Calculated properties

Crystal, Space group, System, Functional, Remark, Result
Li₃V₄O₁₂(001) slab, #2, -, "HSE06, as a correction to r²SCAN+rVV10", a learned potential puts a cut that couldn't be used 0.11 J/m² lower, HSE06 ionization potential 5.97 eV; E_vac − EC (HSE06) 3.59 eV
LaBiOSe2, P4/nmm, (001) surface, "HSE06, as a correction to r²SCAN+rVV10", -, HSE06 ionization potential 5.79 eV; hybrid-functional (HSE06) electron affinity at the most stable facet 4.77 eV
LiScU₂O₄Cl₈(010) slab, #12, -, "HSE06, as a correction to r²SCAN+rVV10", -, HSE06 ionization potential 8.78 eV
NaLiCdSiSe₄(010) slab, #7, against: water, "HSE06, as a correction to r²SCAN+rVV10", -, HSE06 ionization potential 5.53 eV; E_vac − EC (HSE06) 2.75 eV
Li₂Mo₂O₇(001) slab, #2, -, "HSE06, as a correction to r²SCAN+rVV10", -, HSE06 ionization potential 9.06 eV; hybrid-functional (HSE06) electron affinity at the most stable facet 5.03 eV
Ni₂TiRe₂TeO₁₄(0001) slab, #143, -, "HSE06, as a correction to r²SCAN+U+rVV10", from the mean of two unlike faces, HSE06 ionization potential 9.90 eV; hybrid-functional (HSE06) electron affinity at the most stable facet 6.13 eV
In8SbAs7, F-43m, (110) surface, "HSE06, as a correction to r²SCAN+rVV10", -, HSE06 ionization potential 5.08 eV; hybrid-functional (HSE06) electron affinity at the most stable facet 4.70 eV
ordered Ge₀.₀₅Si₀.₉₅C(010) slab, #6, against: TiO2, "HSE06, as a correction to r²SCAN+rVV10", -, HSE06 ionization potential 6.17 eV; E_vac − EC (HSE06) 3.11 eV
Lu₂Y₂C₃(100) slab, #199, -, "HSE06, as a correction to r²SCAN+rVV10", -, HSE06 ionization potential 3.32 eV; E_vac − EC (HSE06) 2.17 eV
CsK3Si2As4, C2/m, (001) surface, "HSE06, as a correction to r²SCAN+rVV10", about 0.9 eV more on a face of like energy, HSE06 ionization potential 1.87 eV; E_vac − EC (HSE06) 0.17 eV
Ba₂Ca₂Cu₂Ga₂O₆SeS(010) slab, #11, -, "HSE06, as a correction to r²SCAN+rVV10", about 0.8 eV less on a face of like energy; the crystal distorts in a learned potential, HSE06 ionization potential 4.77 eV; hybrid-functional (HSE06) electron affinity at the most stable facet 3.00 eV
VO(AsO₄)·2H₂O(010) slab, #7, -, "HSE06, as a correction to r²SCAN+rVV10", -, HSE06 ionization potential 9.30 eV